crystal  symmetry  functional  surface energy [J/m2]
trigonal CuIr2O6(02-21) surface  P321, trigonal  r2SCAN meta-GGA  1.56